[r2SCAN] As dangling bond (backed by two Ga) with added SH near the interface of Al2O3 on As-terminated GaAs(001), depth 0.7 Å in the GaAs, upper As-terminated (001) face against Al2O3, interface 1 (remark: one site in one model; shallow levels aren't counted; a lower structure may be missing; the passivant doesn't stay bonded at the defect; the defect moves or rebonds away from this site): defect charge q stable over the whole GaAs bandgap = 0.00 e